First-principles data

Zr2V2B3 in C2/m, +2% biaxial strain in the (010) plane by DFT-PBEsol → volume 14 Å3/atom
VGaO3 in R3c by DFT-PBEsol → density of states within about 0.2 eV of the Fermi energy 0.593 states/eV per atom, spin polarization around the Fermi energy 100 %, highest spin magnetic moment among all atomic sites 1.842 μ_B
W3PtS6Se2 in C2/m, no. 12 by r²SCAN+rVV10 → computed band gap 0.0 eV
MnMo7 in P4/mmm, no. 123, biaxial ε∥ = +1.6%, (100) plane by v2-sregTM (remark: doubtful: the run may have ended in a false, metastable or unconverged electronic or spin state) → net magnetic moment μ 0.2 μ_B/atom
PbGeBr4 in C2/m by optB88-vdW → harmonic mean of the directional hole effective masses 1.088 m₀
CuV3O8 in C2/m, no. 12 by r²SCAN+D3(BJ) (remark: doubtful: the result may have an error that comes from the set-up or the analysis) → net magnetic moment μ 0.2 μ_B/atom
LiScSn2O6 in R3, no. 146 by DFT-PBEsol → lowest zone-centre optic mode frequency (negative when imaginary) 167.1 cm⁻¹, direction-averaged optical dielectric constant 4.456, n_avg (long-wavelength limit, mean over directions) 2.111, refractive index difference ne − no -0.042
CoBi2O6 in P-31m, no. 162 by optPBE-vdW → E_f -0.9 eV per atom
LaZnSi2 in P21/m, no. 11 by BEEF-vdW → volume 20 Å3/atom
Ti2IrPtNi2Ga2 in P-4m2, no. 115, at the lattice parameters of Ti2IrPtNi2Al2 by PBEsol+DMFT → largest persistent d-electron local moment in the paramagnet 0.184 μ_B, largest unscreened (instantaneous) d-shell local moment 1.554 μ_B, m*/m_band 1.313
Si3Ge4 in C2/m, no. 12, under an applied pressure of 2 GPa by GFN1-xTB (tight binding) → volume 23 Å3/atom
RaAs2O6 in P-31m, no. 162 by DFT-HSE06 → computed direct band gap 5.520 eV
Mn4FePtNi4 in P4mm, no. 99, biaxial ε∥ = -0.8%, (001) plane by DFT-r2SCAN → net magnetic moment μ 2.2 μ_B/atom
Ta3WTi2C6 in P-3m1, no. 164 by DFT-PBEsol → E_f -0.7 eV per atom
Fe3Sn in P63/mmc, -0.5% biaxial strain in the (10-10) plane by HSEsol → computed band gap 0.0 eV
NaFeAlH6 in P312, no. 149, biaxial ε∥ = -1.5%, (0001) plane by DFT-PBEsol → computed band gap 1.4 eV
HfS2, sheet by DFT-PBEsol → lowest zone-centre optic mode frequency (negative when imaginary) 155.9 cm⁻¹
Tl3MnCl5 in I4/mcm, no. 140 by mTASK → highest spin magnetic moment among all atomic sites 4.601 μ_B
Al5Te6 in C2/m, no. 12 by MACE-MPA-0 (machine-learned potential) (remark: without LO-TO splitting) → ω_max(Γ) 272 cm⁻¹
NbWAl10 in P312 by DFT-r2SCAN → elastic constant C33 277.8 GPa, elastic constant C44 103.0 GPa, Poisson's ratio (Voigt–Reuss–Hill average) 0.201, aggregate compressional wave velocity VP 7.265 km/s, speed of sound (shear waves, polycrystal) 4.447 km/s, ΘD (elastic) 585.8 K
Y4SnSbS2 in P2/m, -1.6% biaxial strain in the (010) plane by DFT-r2SCAN → lattice parameter a 7.092 angstrom, unit cell dimension b 4.218 angstrom, unit-cell parameter c 7.119 angstrom, density ρ 5.461 g/cm³, mean nearest-neighbour (NN) spacing 2.865 angstrom, shortest center-to-vertex distance in the S coordination polyhedron 2.816 angstrom
ordered Mg0.5Zn0.5GaAlO4 in Imm2, no. 44, biaxial ε∥ = -0.5%, (001) plane by DFT-HSE06 → lattice parameter a 5.738 angstrom, unit cell dimension b 5.818 angstrom, unit-cell parameter c 8.281 angstrom, density ρ 4.938 g/cm³, mean nearest-neighbour (NN) spacing 1.933 angstrom, shortest center-to-vertex distance in the Mg coordination polyhedron 1.948 angstrom
Ag3PSe4 in Pmn21, no. 31, biaxial ε∥ = -1.5%, (001) plane by DFT-r2SCAN → volume 24 Å3/atom
Cs3RhF6 in C2/m, no. 12, [010] axis strained uniaxially by +1% by optPBE-vdW → computed direct band gap 2.259 eV